At the HSE06 level, C17H14BFN2O2 [P21] shows a computed band gap of 2.62 eV.
At the r2SCAN level, intermetallic Ni7Pt4 [P-1] shows an electrons per atom (filled shells, Ni 3d) of 8.8, a band centre from the Fermi level (filled shells, Ni 3d) of -2.15 eV, an electrons per atom (filled shells, Pt 5d) of 9.0 and a band centre from the Fermi level (filled shells, Pt 5d) of -3.94 eV.
According to r2SCAN, intermetallic Mg4InSn3 [Pmmm] has an elastic constant (C11) of 92.1 GPa, an elastic constant (C12) of 32.2 GPa, an elastic constant (C13) of 31.4 GPa, an elastic constant (C22) of 65.5 GPa, an elastic constant (C23) of 51.4 GPa and an elastic constant (C33) of 62.7 GPa.
At the r2SCAN level, intermetallic TiFe2Ir [P4/mmm] shows a unscreened plasma energy of free electrons of 3.86 eV, a least unscreened plasma energy over polarisations of 3.70 eV, a lowest plasmon of 13.50 eV, a sunlight absorbed by an opaque piece of 39 %, a daylight through a 10 nm film of 12 % and a width of hyperbolic range of 0.00 eV.